With rVV10, we obtain for a neutral W-on-Te antisite defect (WTe) (site 6 of 8) in ordered W0.5Mo0.5Te2 in Pm (calculated in a cell of 24 atoms) a density of electronic states g(E) within roughly 0.4 eV on either side of the Fermi level of 0.362 states/eV per atom.